First-principles data

ωB97X-D3(BJ) run on gaseous SnMe3(GeH3)⁻, doublet, anion of: (germyl)trimethyltin (remark: the ion is at best metastable) finished: zero-point energy EZP = 3.450 eV
HSE06-D3(BJ)//r2SCAN+rVV10 run on clean Si(001)-(2×1) surface with one Ge substituted just below the reaction site, reaction AsH3(g) → AsH2* + H* (dissociative adsorption) at the two atoms of one dimer (bare Si and bare Si), 2.36 nm² slab cell (remark: not checked against measurements) finished: adsorption energy prior to reaction, negative for binding = -1.22 eV, energy of reaction, from isolated reactants to product = -2.62 eV
rev-vdW-DF2 run on reaction CH3CNCH3* + O* → CH3NCCH2* + OH* on the Ru(10-11) surface (remark: this method missed its lab check) finished: E_act vs. separately adsorbed reactants = 1.18 eV
binary-encounter-Bethe (BEB) theory on Hartree-Fock orbitals with an ωB97M-V threshold run on gaseous Mo(CO)3(PF3), name: tricarbonyl(trifluorophosphine)molybdenum (remark: not checked against measurements; Hartree-Fock's electronic state may differ from DFT's) finished: total EI cross section (10 eV) = 0.675 Å², total EI cross section (12 eV) = 1.59 Å², total EI cross section (15 eV) = 2.81 Å², total EI cross section (20 eV) = 5.18 Å², total EI cross section (30 eV) = 10.5 Å², total EI cross section (50 eV) = 15.7 Å²
r2SCAN-D4//ωB97X-D3(BJ) run on formation of the TaCl⁺/Br⁻ ion pair in electron collisions with free TaClBr molecules (remark: not checked against measurements; a ground state's spin is unsure) finished: 0 K thermochemical threshold energy = 8.63 eV
scalar-relativistic PBE0 run on V–Tc pair (neutral atoms, isolated), classical trajectories on the repulsive branch of the lowest potential curve found, at the stated c.m. energy (remark: not checked against measurements) finished: momentum-transfer cross section at 100 eV = 3.49 Å², momentum-transfer cross section at 300 eV = 2.31 Å², momentum-transfer cross section at 1000 eV = 1.34 Å², momentum-transfer cross section at 3000 eV = 0.688 Å²
binary-encounter-Bethe (BEB) theory on Hartree-Fock orbitals with an ωB97M-V threshold run on gaseous In(OMe)2, name: dimethoxoindium (remark: not checked against measurements) finished: maximum total electron-impact ionization cross section = 12.6 Å², position of the maximum in the electron ionisation cross-section = 85 eV
HSE06 run on interstitial H in amorphous In-Ga-Zn-O with an In:Ga:Zn atomic ratio of 5:1:6, Δμ = 0 relative to ½H2, EF = CBM, sample 3 with 162 atoms (remark: a learned potential made the glass; not checked against measurements) finished: min. E_f over sites (charge state +1) = -1.41 eV, formation energy at the energetically preferred site for net charge -1, taking only the hydride form for the -1 state = 0.84 eV
r2SCAN+rVV10 run on 2H-WS2 in No. 194, Ce substitutional on W (remark: the spin is unsure) finished: number of unpaired spins in charge state -1 = 1, number of unpaired spins in charge state -2 = 0.0, local magnetic moment on the Ce atom in charge state -1, within its PAW sphere = 0.12 Bohr magnetons
HSE06-D3(BJ)//r2SCAN+rVV10 run on amorphous TiO2 with 4.1 OH per nm², inhibitor layer of trimethoxy(propyl)silane (bound by Si(nPr)(OMe)3 + H* → SiC5H13O2* + CH4O), 1.46 nm² cell (remark: r2SCAN+rVV10 missed its lab check on layers' densities and losses; one patch of a glass that a learned potential made; sensitive to the site) finished: saturation packing density, limited by available sites or by a loss of over 0.8 eV in energy gain relative to the first molecule = 2.0 molecules per nm²
CCSD(T)//ωB97X-D3(BJ) run on the gas-phase dissociation AlH2Ph → AlHPh + H (remark: not checked against measurements) finished: bond cleavage energy at 0 K = 3.64 eV
transition-state theory on rev-vdW-DF2//r2SCAN+rVV10 run on amorphous HfO2 with no terminating surface groups, MoCl5 adsorbed, lateral cell area: 1.19 nm² (remark: this method missed its lab check on desorption; one patch of a glass that a learned potential made) finished: Ea(molecular desorption, 250 °C) in the Arrhenius rate law = 2.71 eV, log10(k_des/s⁻¹) for molecular desorption at 150 °C = -13.8, log10(k_des/s⁻¹) for molecular desorption at 250 °C = -7.6, log10(k_des/s⁻¹) for molecular desorption at 350 °C = -3.4, log10(k_des/s⁻¹) for molecular desorption at 450 °C = -0.4
PBEsol (partly with r2SCAN force constants) + T-matrix and Boltzmann transport run on cubic MgO in No. 225, B substitutional on O, charge state +3, off-site B (interstitial–vacancy-like), free-carrier scattering neglected, defect concentration 1×10²⁰ cm⁻³, 300 K, RTA (remark: the same calculation in r2SCAN missed its lab check on dopants that give free carriers; the defect's scattering is probably a little low) finished: phonon frequency f_50 at 50% of the accumulated κph = 5.4 THz, MFP below which phonons contribute 50% of the lattice thermal conductivity = 28 nm
transition-state theory on optB88-vdW//r2SCAN+rVV10 run on bare Cu(111), reaction RuO4 → RuO3* + O* at a full inhibitor layer of 1,3-dimethylimidazol-2-ylidene (bound by IMe → C5H7N2* + ½ H2; 3.4 per nm²), 1.48 nm² cell, gas at 10 Pa (remark: not checked against measurements; the inhibitors move aside, over an unknown barrier; the product can fall back, so it assumes a further step that takes 1 s; with estimated vibrations) finished: base-10 logarithm of the per-site net rate in s⁻¹ at 150 °C, assuming no competing reactions = -4.2, base-10 logarithm of the per-site net rate in s⁻¹ at 250 °C, assuming no competing reactions = -3.3, base-10 logarithm of the per-site net rate in s⁻¹ at 350 °C, assuming no competing reactions = -2.6
r2SCAN+rVV10 run on amorphous Si3N4, surface groups: 4.3 NH2/nm² + 4.3 NH/nm², reaction [C5H7O2]* + HfCl4 → Cl* + [C5H7O2]HfCl3 at a full inhibitor layer of acetylacetone (enol) (bound by Hacac + NH2* → C5H7O2* + NH3; 3.4 per nm²), less one molecule per cell,, lateral cell area: 1.16 nm² (remark: not checked against measurements; an unconfirmed saddle; its edge-sharing tetrahedra may be unusually reactive; one patch of a glass that a learned potential made; the slab has a lower form) finished: transition-state energy relative to the separated reactants = 0.54 eV, ETS − EIS, with the adsorbed state as initial state (IS) = 2.10 eV
RPBE on rescaled r2SCAN geometries run on Al3Sc in Pm-3m, free-standing 1.42 nm thick (111) film, 6 atomic layers (remark: this method missed its lab check on elements' work functions) finished: WF = 4.21 eV
RPBE//rev-vdW-DF2 run on Al(CH3)3* + RhCl(CO)2* → Al(CH3)3Cl* + Rh(CO)2* on Rh(111) (remark: this method puts whole depositions too far uphill; a pose with a barely broken bond is lower) finished: reaction energy with each species adsorbed separately = 0.71 eV
r2SCAN run on cubic W in No. 229, Co_W at the unstable stacking fault along the 1/2[11-1] slip path on (112) finished: Bader charge on Co at the site closest to the fault plane = -0.32 e, nearest-neighbor distance of Co on the site nearest the fault plane = 2.58 Å, Bader charge of Co far from the fault = -0.10 e, Co nearest-neighbour distance far from the fault plane = 2.735 Å, V_rel (far from the fault) = -3.4 Å³
PBEsol on HSE06 geometries run on diamond cubic Si, complex formed by a native Si interstitial and a substitutional In impurity, charge 0, spin 1/2, about Cs symmetry, nucleus: Si with 3 Si at 2.34 to 2.35 Å and 1 In at 2.59 Å, 2.94 Å from the atom with the most spin (remark: probably depends on the cell's size) finished: net unpaired spin inside the atomic Voronoi polyhedron = 0.029 electrons
r2SCAN + transition-state theory run on interstitial H in amorphous In-Ga-Zn-O with an In:Ga:Zn atomic ratio of 1:3:2, averaged across samples (remark: a learned potential made the glass; the activation energy is too high, to judge by measurements) finished: activation energy Ea for diffusion of the defect with charge +1 between 100 and 400 °C = 1.29 eV
RPBE//rev-vdW-DF2 run on (102) tetragonal NbAl3 surface in No. 139, axes: 3.8 × 3.8 × 8.6 Å (remark: not checked against measurements) finished: surface energy γ = 2.08 J/m^2
ωB97M-V/SMD//B3LYP-D4 run on wet chemical oxidation of the In-As bond in InAs (cluster model In(OH)2(H2O)-AsH2) by HO2⁻ in water, multistep oxidation in 1 M etchant with 3 extra explicit solvent waters (remark: this method missed its lab check; the change with temperature is unreliable; probably too high, as this functional overestimates saddles with a long O-O bond; the metal has fewer neighbors than in many solids, so may react far more easily than its film; the metal may hold too few waters; ωB97M-V's barriers on metals are below measured ones) finished: Gibbs energy of activation at 80 °C taken as the largest increase from the reactants or any preceding minimum = 114.0 kJ mol⁻¹, log10(k_Eyring/s⁻¹) per bond at 80 °C with 1 mol/L etchant = -4.0
LDA run on Gd-doped polar orthorhombic HfO2 (Pca2₁) with Gd on 12.5% of cation sites and charge-compensating vacancies on 3.12% of O sites, (001) layer strained biaxially by -2%, random alloy modelled by a single Hf28Gd4O62 SQS, no domain walls, long axis as 1 and polarization direction as 3, fluorite taken as the nonpolar reference (remark: not checked against measurements) finished: stiffness coefficient C11 = 412 GPa, stiffness coefficient C22 = 401 GPa, stiffness coefficient C33 = 427 GPa, stiffness coefficient C23 = 160 GPa, stiffness coefficient C13 = 156 GPa, stiffness coefficient C12 = 202 GPa
harmonic transition-state theory on RPBE//rev-vdW-DF2 run on detachment of the C(CH2CH2)CHCHCHCH ring from Mo(cyclo[C(CH2CH2)CHCHCHCH])* on Mo(110), with both the ring and Mo remaining adsorbed (remark: the barrier may be far too high, as the path may not begin at the reactant's lowest pose; DFT didn't follow the whole path) finished: log10 of the forward rate coefficient in s⁻¹ at 200 °C = 5.9, log10 of the forward rate coefficient in s⁻¹ at 300 °C = 7.2, log10 of the forward rate coefficient in s⁻¹ at 400 °C = 8.1, log10 of the backward rate constant in site⁻¹ s⁻¹ at 300 °C and unit coverages = 4.7
r2SCAN run on amorphous In2O3, In atom (bonded to 5 O; 3.77 Å from the defect) at an O vacancy (charge +2; the missing O was bonded to 3 In; nearest metals In at 2.2 Å, In at 2.4 Å, In at 2.6 Å, In at 3.2 Å and In at 3.6 Å) (remark: such values missed their lab check, which had only other elements; a learned potential made the glass) finished: C_Q (e²qQ/h) of ¹¹⁵In = -200 MHz, quadrupole asymmetry parameter η = 0.88
r2SCAN ΔSCF run on amorphous Al2O3 between Ru(0001) electrodes, Al atom (bonded to 5 O at 1.80 to 1.91 Å; 3.9 Å into the amorphous Al2O3 from the electrode's outer plane) in a stack (remark: atoms' shifts narrowly missed their lab check; one small model of the interface; the stack has a lower, rebuilt form; the shift's zero is unsure by a few tenths of an eV; the frozen core made Al's shifts 12% off in test molecules) finished: Al 2p peak shift toward higher binding energy from the average position in a-Al2O3 at 3 to 5.5 Å from the metal surface = -0.31 eV
ωB97M-V//ωB97X-D3(BJ) run on gaseous ZrBr2, name: zirconium dibromide (remark: the singlet is spin-contaminated, so the true gap is probably about twice this) finished: ΔE_elec(singlet − triplet) = 0.08 eV
harmonic transition-state theory on RPBE//rev-vdW-DF2 run on NH3* + Cl* → NH2* + HCl* on TiN(100) (N/Ti termination) (remark: freeing the products takes more than this barrier; a lower minimum lies just before the saddle; no saddle, and the path may rise further; a reactant or product has no intact minimum) finished: log10 k_fwd (s⁻¹ per site, unit coverages) at 200 °C = -4.6, log10 k_fwd (s⁻¹ per site, unit coverages) at 300 °C = -1.3, log10 k_fwd (s⁻¹ per site, unit coverages) at 400 °C = 1.0
rev-vdW-DF2 run on dissociation of adsorbed CH3CH(CH2)NCHCNC(CH2)CH3 into adsorbed CH3CH(CH2)NCHCNC(CH2)CH2 and an adsorbed H atom on Ni-terminated δ-Ni2Si(100) (axes b < a < c) (remark: this method missed its lab check) finished: forward barrier Ea,fwd, referenced to the adsorbed reactant = 0.89 eV
r2SCAN run on a-InGaZnO4 at a low density of 5.24 g/cm³, O atom (neighbours Ga at 1.86 Å (which has 3 O), Ga at 1.88 Å (4 O), In at 2.08 Å (5 O); 2.97 Å from the defect) at an O vacancy (charge +1; the missing O was bonded to 2 In and 1 Ga; nearest metals Ga at 1.8 Å, In at 2.3 Å, In at 2.4 Å, Ga at 3.2 Å and In at 3.4 Å) (remark: not checked against measurements; a learned potential made the glass; this form is never the stable one in HSE06) finished: Fermi contact coupling A_iso of ¹⁷O = -43.2 MHz, smallest-magnitude ¹⁷O A-tensor principal component = -34.7 MHz, principal ¹⁷O hyperfine coupling constant of intermediate magnitude = -34.8 MHz, principal ¹⁷O hyperfine coupling constant of largest magnitude = -60.0 MHz
r2SCAN + transition-state theory with r2SCAN vibrations run on monoclinic AuAl in No. 11, Al excess of 0.2 at.%, monoclinic cell setting with β = 92° (remark: this method missed its lab check on diffusion in compounds; a lower path may exist) finished: Arrhenius activation energy at 300 °C of the net-transport (not tracer) diffusivity of Al (across (100)) = 2.01 eV, log10 of the net-transport (not tracer) diffusivity of Al in cm²/s at 100 °C (across (100)) = -25.4, log10 of the net-transport (not tracer) diffusivity of Al in cm²/s at 300 °C (across (100)) = -17.5, log10 of the net-transport (not tracer) diffusivity of Al in cm²/s at 400 °C (across (100)) = -14.8, pre-exponential factor D0 for net-transport (not tracer) diffusion of Al across (100) = 2 cm²/s, activation volume of the net-transport (not tracer) diffusivity of Al (across (100)) = 0.79 atomic volumes
B2GP-PLYP-D3(BJ)//ωB97X-D3(BJ) run on gaseous Fe(CO)3(NMe3), name: tricarbonyl(trimethylamine)iron (remark: not checked against measurements; spin-contaminated; a ground state's spin is unsure) finished: adiabatic ionization energy = 6.11 eV